Calculated properties

[r2SCAN meta-GGA] (11-20)-oriented Ni2Ga3 surface in P-3m1, no spin: E_vac − E_F = 4.81 eV
[r2SCAN meta-GGA] CaGa2O4 (calcium gallate) in Cmcm: density ρ = 5.58 g/cm³, E_compound − E_competing phases = 53 meV atom⁻¹, atomization energy per atom = 5.14 eV/atom
[r2SCAN meta-GGA] MgAu9 in P2/m, (11-2) surface: surface energy σ = 0.84 J/m2
[our DFT code (PBE)] Au Σ5(210) with two Ca: interfacial work of separation = 1.75 J/m2, solute segregation energy = -0.740 eV per solute, GB expansion δz = 1.74 Å
[DFT (PBE)] Th3CN2 in P-3m1: formation enthalpy = -1.14 eV/atom
[r2SCAN+rVV10] BaSrPt in F-43m, (211) surface: surface energy σ = 0.63 J/m2
[HSE06 hybrid DFT] TlBeF5 in I-4: theoretical band gap = 4.79 eV
[r2SCAN meta-GGA] RbLaS2 in R-3m: formation enthalpy = -2.19 eV/atom
[our DFT code (PBEsol)] defect complex in monoclinic ZrO2 created by removing 1 Zr and introducing 1 Cl, 1 Nb and 1 O (structure 759681): E − E_initial = -0.05 eV
[r2SCAN meta-GGA] ScAlO3 (scandium aluminate) in R-3: net magnetization = 0.00 Bohr magnetons per atom
[r2SCAN meta-GGA] TiNi2Si2 in I4/mmm (remark: the magnetic order is undecided): maximum magnetic moment on an individual atom = 0.12 μB, saturation magnetisation μ_0M_s = 0.07 T, magnitude of the spin polarisation P at the Fermi energy = 15 %, energy by which FM order is favored over the best competing order = 1 meV per magnetic atom
[RPBE] Pt3Au on Os(0001) at a strain of −1.5%, a temperature of 25 °C and a pressure of 10000 Pa: energy of the most favorable exchange with the second layer = 1.69 eV, E_a(O + H) = 0.80 eV, OH + H reaction barrier = 0.32 eV
[r2SCAN+rVV10] PtIrCl7F in C2: net magnetization = 0.00 Bohr magnetons per atom
[HSE with 33% exact exchange] CuGaSe2 grown at 650 °C (anion share 1, Cu share 0.75) with Li at a doping level of 10^18.5 cm⁻³ (remark: a lower limit): log₁₀ of the solubility C_sol in cm⁻³ = 21.50
[r2SCAN meta-GGA] La2ThGe2 in P4/mbm, (100) surface: E_vac − E_F = 2.95 eV
[DFT (PBEsol)] MgAs2O6 in C2/c: theoretical smallest direct gap = 3.04 eV
[r2SCAN+rVV10] LiTiPtAl in F-43m: net magnetization = 0.00 Bohr magnetons per atom
[r2SCAN meta-GGA] LiCaPtBi in F-43m: average volume per atom = 20.4 A^3/atom
[G0W0@r2SCAN] KSc2F7 in C2/m: minimum direct band gap E_g (G0W0 on r2SCAN) = 11.03 eV, lowest direct bandgap relative to the fundamental bandgap (one-shot GW from r2SCAN) = 0.00 eV
[r2SCAN meta-GGA] zinc-blende beryllium telluride: net magnetization = 0.00 Bohr magnetons per atom
[VASP (rev-vdW-DF2)] AlPO4 (ATS topology) at T = 310 K and p = 0.7 bar, 20% Xe in Kr, emptied to 0.02 bar: working capacity Δq = 0.405 mmol/g, fraction released = 82.8 %
[r2SCAN meta-GGA] KAg3S2 in C2/m: average volume per atom = 22.3 A^3/atom
[our DFT code (r2SCAN)] Ga2O3 grown in a hydrogen ambient (10^0 bar, 750 °C, anion share 1) with Zn at a doping level of 10^16 cm⁻³ and given a post-growth anneal at 750 °C (remark: hydrogen from H2 or its compound with the anion, whichever gives it the lower chemical potential): acceptor transition level relative to the VBM = 0.385 eV
[r2SCAN meta-GGA] RbNi2As2 in I4/mmm: average volume per atom = 21.4 A^3/atom
[r2SCAN meta-GGA] Dy2MgPd2 in P4/mbm: density ρ = 8.49 g/cm³, E_compound − E_competing phases = 1 meV atom⁻¹, density of states at the Fermi energy = 0.66 per eV per atom
[r2SCAN+rVV10] Na2WS4 in I-42m: net magnetization = 0.00 Bohr magnetons per atom
[r2SCAN-D4] CHA-type AlAsO4 with Zn and a proton: NH3 binding strength = 153 kJ mol⁻¹, H2O binding strength = 92.9 kJ mol⁻¹, PH3 binding strength = 92.0 kJ mol⁻¹
[r2SCAN meta-GGA] (111)-oriented SrSn surface in Cmcm: surface energy σ = 0.52 J/m2
[DFT (PBE)] (0001)-oriented 1T-niobium disulfide surface in P-3m1: surface energy σ = 0.01 J/m2
[PET-OMat, by classical dynamics] NaLi2LaH6 in Fm-3m, element: H, temperature: 600, vacancies: 2: log₁₀ of the hydrogen self-diffusion coefficient (or its upper limit) from molecular dynamics with a universal machine-learning potential at 600 K with 2% of H sites vacant = -6.05 cm²/s, log₁₀ σ_H (ionic, 600 K, 2% of H sites vacant, universal-potential MD, value or upper limit) = -0.73 S/cm, H diffusion activation energy E_a (2% of H sites vacant, MD with a universal MLIP) = 0.30 eV
[VASP (PBEsol)] Cu2O, doped with 10^18 cm⁻³ Li, grown at 1100 °C with anion share 1 and 10^−2 bar of hydrogen, annealed at 400 °C (remark: hydrogen from H2 or its compound with the anion, whichever gives it the lower chemical potential): acceptor transition level relative to the VBM = 0.145 eV
[PBEsol Born-Oppenheimer dynamics with relativistic knock-on kinematics] Sn displaced from its lattice site in GaAs at −1.1% strain: threshold electron energy for displacement = 413 keV